Calculated properties

compound; symmetry; theory; volume per atom [Å³ per atom]
Zr-Pd-Cu-In compound ZrPdCuIn; P42/mmc, tetragonal; optPBE-vdW; 17.7